Calculated properties

MS2 predicts that ordered LiBa0.5Sr0.5P [No. 44] (remark: doubtful: it includes the strain energy of another functional's geometry) has a LiBaP–LiSrP mixing energy (P63/mmc endmembers as reference) of 11.83 meV per atom.